| crystal | case | method | remark | result |
|---|---|---|---|---|
| amorphous InGaZnO4 with a low mass density of 4.75 g cm⁻³ | O atom (bonded to 1 Ga and 2 Zn at 1.81 to 1.92 Å), pristine, quenched model 8 | LAK on r2SCAN geometries | such values missed their lab check; a learned potential made the glass | electric quadrupole coupling constant C_Q of the O-17 nucleus 3.46 MHz |
| amorphous InGaZnO_x (In/Ga/Zn molar ratio 2/1/2) | O atom (bonded to 1 In and 3 Zn at 1.99 to 2.24 Å), pristine, quenched model 3 | HSE06 on r2SCAN geometries | such values missed their lab check; a learned potential made the glass | electric quadrupole coupling constant C_Q of the O-17 nucleus -3.78 MHz |
| amorphous InGaZnO_x (In/Ga/Zn molar ratio 3/1/1) | O atom (bonded to 1 In and 2 Ga; 3.72 Å from the defect) at interstitial H (charge +1; as a hydroxyl; nearest metals In at 2.6 Å, Zn at 2.7 Å, In at 2.7 Å, Ga at 2.7 Å and In at 2.8 Å) | HSE06 on r2SCAN geometries | such values missed their lab check; a learned potential made the glass | electric quadrupole coupling constant C_Q of the O-17 nucleus 3.99 MHz |
| amorphous In-Ga-Zn oxide (In:Ga:Zn = 3:1:2) | O atom (bonded to 2 In and 1 Zn at 2.05 to 2.20 Å), defect-free, quenched sample 2 | r2SCAN | such values missed their lab check; a learned potential made the glass | electric quadrupole coupling constant C_Q of the O-17 nucleus 3.25 MHz; asymmetry parameter of the nuclear quadrupole interaction 0.16 |
| amorphous In-Ga mixed oxide with a molar In-to-Ga ratio of 1:5 | O atom (bonded to 3 Ga at 1.83 to 2.02 Å), pristine, quenched model 2 | HSE06 on r2SCAN geometries | such values missed their lab check; a learned potential made the glass | electric quadrupole coupling constant C_Q of the O-17 nucleus 5.41 MHz |
| amorphous In-Ga-Zn oxide (In:Ga:Zn = 5:1:3) | O atom (bonded to 1 In and 2 Ga; 3.64 Å from the defect) at an O vacancy holding one H (charge -1; as H on metal; the missing O was bonded to 2 In, 1 Ga and 1 Zn; nearest metals In at 1.8 Å, In at 1.9 Å, In at 2.7 Å, In at 3.3 Å and Ga at 3.6 Å) | r2SCAN | such values missed their lab check; a learned potential made the glass; it may ionize in a larger cell; metals trap two of the electrons, and in HSE06 such forms are almost never as stable as charge +1 | electric quadrupole coupling constant C_Q of the O-17 nucleus 3.69 MHz; asymmetry parameter of the nuclear quadrupole interaction 0.39 |
| amorphous InGaZnO_x (In/Ga/Zn molar ratio 10/1/1) | O atom (bonded to 3 In; 2.78 Å from the defect) at an O vacancy (charge +2; the missing O was bonded to 4 In; nearest metals In at 2.1 Å, In at 2.3 Å, In at 2.7 Å, In at 2.9 Å and In at 3.2 Å) | r2SCAN | such values missed their lab check; a learned potential made the glass | electric quadrupole coupling constant C_Q of the O-17 nucleus 5.61 MHz; asymmetry parameter of the nuclear quadrupole interaction 0.16 |
| amorphous InGaZnO_x (In/Ga/Zn molar ratio 1/2/1) | O atom (bonded to 1 Ga and 2 Zn at 1.84 to 1.95 Å), pristine, quenched model 1 | HSE06 on r2SCAN geometries | such values missed their lab check; a learned potential made the glass | electric quadrupole coupling constant C_Q of the O-17 nucleus 5.89 MHz |
| amorphous InGaZnO_x (In/Ga/Zn molar ratio 5/1/6) | O atom (bonded to 1 In and 3 Zn; 3.33 Å from the defect) at an O vacancy (charge 0; the missing O was bonded to 2 In, 1 Ga and 1 Zn; nearest metals Ga at 1.6 Å, In at 1.8 Å, Zn at 2.3 Å, In at 2.7 Å and In at 3.5 Å) | HSE06 on r2SCAN geometries | such values missed their lab check; a learned potential made the glass | electric quadrupole coupling constant C_Q of the O-17 nucleus 2.41 MHz |
| In2O3 in the amorphous phase | O atom (bonded to 4 In; 3.34 Å from the defect) at an O vacancy (charge 0; the missing O was bonded to 3 In; nearest metals In at 1.8 Å, In at 1.8 Å, In at 2.5 Å, In at 3.4 Å and In at 3.7 Å) | HSE06 on r2SCAN geometries | such values missed their lab check; a learned potential made the glass | electric quadrupole coupling constant C_Q of the O-17 nucleus -2.02 MHz |
| amorphous InGaZnO_x (In/Ga/Zn molar ratio 1/1/4) | O atom (bonded to 1 Ga and 3 Zn at 1.87 to 2.04 Å), pristine, quenched model 3 | LAK on r2SCAN geometries | such values missed their lab check; a learned potential made the glass | electric quadrupole coupling constant C_Q of the O-17 nucleus 2.33 MHz |
| amorphous In-Ga-Zn oxide (In:Ga:Zn = 2:2:1) | O atom (bonded to 2 Ga and 1 Zn at 1.82 to 1.95 Å), defect-free, quenched sample 5 | r2SCAN with semicore states | such values missed their lab check; a learned potential made the glass | electric quadrupole coupling constant C_Q of the O-17 nucleus 5.58 MHz |
| amorphous In-Ga-Zn oxide (In:Ga:Zn = 1:3:2) | O atom (bonded to 2 Ga and 1 Zn; 2.52 Å from the defect) at an O vacancy holding one H (charge -1; as H on metal; the missing O was bonded to 1 In and 2 Ga; nearest metals Ga at 1.5 Å, Ga at 1.7 Å, In at 2.7 Å, Zn at 3.1 Å and In at 3.5 Å) | r2SCAN | such values missed their lab check; a learned potential made the glass; metals trap two of the electrons, and in HSE06 such forms are almost never as stable as charge +1 | electric quadrupole coupling constant C_Q of the O-17 nucleus 5.34 MHz; asymmetry parameter of the nuclear quadrupole interaction 0.46 |
| amorphous In-Ga mixed oxide with a molar In-to-Ga ratio of 1:1 | O atom (bonded to 1 In and 2 Ga; 3.98 Å from the defect) at interstitial H (charge -1; as a hydroxyl; nearest metals In at 2.4 Å, In at 2.5 Å, Ga at 2.8 Å, In at 2.9 Å and In at 3.0 Å) | r2SCAN | such values missed their lab check; a learned potential made the glass; it may ionize in a larger cell; metals trap two of the electrons, and in HSE06 such forms are almost never as stable as charge +1; includes a lasting rearrangement of the glass | electric quadrupole coupling constant C_Q of the O-17 nucleus 6.55 MHz; asymmetry parameter of the nuclear quadrupole interaction 0.40 |
| amorphous InGaZnO_x (In/Ga/Zn molar ratio 1/1/2) | O atom (bonded to 2 Ga and 1 Zn; 3.36 Å from the defect) at interstitial H (charge -1; as H on metal; nearest metals Zn at 1.7 Å, Zn at 1.7 Å, Ga at 2.5 Å, Zn at 3.0 Å and Ga at 3.2 Å) | LAK on r2SCAN geometries | such values missed their lab check; a learned potential made the glass; usually not the lowest form at this charge | electric quadrupole coupling constant C_Q of the O-17 nucleus -4.48 MHz |
| amorphous InGaZnO_x (In/Ga/Zn molar ratio 4/1/1) | O atom (bonded to 3 In and 1 Zn; 3.28 Å from the defect) at interstitial H (charge +1; as a hydroxyl; nearest metals In at 2.6 Å, Zn at 2.6 Å, In at 2.7 Å, In at 2.8 Å and Ga at 3.2 Å) | r2SCAN | such values missed their lab check; a learned potential made the glass | electric quadrupole coupling constant C_Q of the O-17 nucleus 1.97 MHz; asymmetry parameter of the nuclear quadrupole interaction 0.83 |
| amorphous In-Ga-Zn oxide (In:Ga:Zn = 2:1:1) | O atom (bonded to 3 In; 2.93 Å from the defect) at an O vacancy holding one H (charge -1; as H on metal; the missing O was bonded to 3 In and 1 Zn; nearest metals In at 2.0 Å, In at 2.1 Å, Zn at 2.3 Å, In at 2.5 Å and Zn at 3.3 Å) | LAK on r2SCAN geometries | such values missed their lab check; a learned potential made the glass; it may ionize in a larger cell; metals trap two of the electrons, and in HSE06 such forms are almost never as stable as charge +1; includes a lasting rearrangement of the glass | electric quadrupole coupling constant C_Q of the O-17 nucleus 4.08 MHz |
| amorphous InGaZnO_x (In/Ga/Zn molar ratio 4/2/3) | O atom (bonded to 4 In; 3.95 Å from the defect) at an O vacancy holding one H (charge -1; as H on metal; the missing O was bonded to 1 In, 1 Ga and 2 Zn; nearest metals Ga at 1.7 Å, Zn at 2.1 Å, In at 2.5 Å, Zn at 2.9 Å and Zn at 3.5 Å) | r2SCAN | such values missed their lab check; a learned potential made the glass; it may ionize in a larger cell; metals trap two of the electrons, and in HSE06 such forms are almost never as stable as charge +1 | electric quadrupole coupling constant C_Q of the O-17 nucleus 2.08 MHz; asymmetry parameter of the nuclear quadrupole interaction 0.72 |
| amorphous In-Ga mixed oxide with a molar In-to-Ga ratio of 3:1 | O atom (bonded to 2 In and 1 Ga; 2.89 Å from the defect) (the higher in coupling of 2 such) at an O vacancy holding one H (charge -1; as H on metal; the missing O was bonded to 1 In and 2 Ga; nearest metals Ga at 1.8 Å, In at 2.0 Å, Ga at 2.7 Å, Ga at 3.0 Å and Ga at 3.5 Å) | LAK on r2SCAN geometries | such values missed their lab check; a learned potential made the glass; it may ionize in a larger cell; metals trap two of the electrons, and in HSE06 such forms are almost never as stable as charge +1; the sign means little, as η is near 1 | electric quadrupole coupling constant C_Q of the O-17 nucleus -4.39 MHz |
| amorphous In-Zn mixed oxide with a molar In-to-Zn ratio of 1:2 | O atom (bonded to 1 In and 3 Zn; 3.17 Å from the defect) at interstitial H (charge +1; as a hydroxyl; nearest metals Zn at 2.5 Å, In at 2.5 Å, In at 2.7 Å, In at 2.7 Å and In at 2.8 Å) | r2SCAN | such values missed their lab check; a learned potential made the glass | electric quadrupole coupling constant C_Q of the O-17 nucleus 2.03 MHz; asymmetry parameter of the nuclear quadrupole interaction 0.76 |
| amorphous In-Zn mixed oxide with a molar In-to-Zn ratio of 1:3 | O atom (neighbours Zn at 1.94 Å (which has 4 O), Zn at 1.97 Å (4 O), In at 2.29 Å (5 O), In at 2.47 Å (6 O); 1.57 Å from the defect) at an O vacancy holding one H (charge -1; as H on metal; the missing O was bonded to 2 In and 2 Zn; nearest metals Zn at 1.8 Å, In at 2.0 Å, In at 2.3 Å, Zn at 2.4 Å and Zn at 3.3 Å) | HSE06 on r2SCAN geometries | such values missed their lab check; a learned potential made the glass; it may ionize in a larger cell; metals trap two of the electrons, and in HSE06 such forms are almost never as stable as charge +1 | electric quadrupole coupling constant C_Q of the O-17 nucleus 1.87 MHz; asymmetry parameter of the nuclear quadrupole interaction 0.60 |
| amorphous InGaZnO_x (In/Ga/Zn molar ratio 1/3/6) | O atom (bonded to 1 In, 1 Ga and 2 Zn; 2.66 Å from the defect) at an O vacancy holding two H (charge 0; as two H on metals; the missing O was bonded to 1 Ga and 3 Zn; nearest metals Ga at 1.9 Å, Zn at 2.0 Å, Zn at 2.0 Å, Zn at 2.3 Å and Ga at 3.4 Å) | LAK on r2SCAN geometries | such values missed their lab check; a learned potential made the glass | electric quadrupole coupling constant C_Q of the O-17 nucleus 3.43 MHz |
| amorphous In-Zn mixed oxide with a molar In-to-Zn ratio of 5:1 | O atom (bonded to 3 In and 1 Zn; 2.78 Å from the defect) at an O vacancy (charge 0; the missing O was bonded to 3 In and 1 Zn; nearest metals In at 1.8 Å, Zn at 2.4 Å, In at 2.6 Å, In at 2.7 Å and In at 3.0 Å) | LAK on r2SCAN geometries | such values missed their lab check; a learned potential made the glass; it may ionize in a larger cell | electric quadrupole coupling constant C_Q of the O-17 nucleus 3.77 MHz |
| amorphous InGaZnO_x (In/Ga/Zn molar ratio 2/3/1) | O atom (bonded to 1 In, 1 Ga and 1 Zn at 1.83 to 2.13 Å), pristine, quenched model 1 | HSE06 on r2SCAN geometries | such values missed their lab check; a learned potential made the glass | electric quadrupole coupling constant C_Q of the O-17 nucleus 4.29 MHz |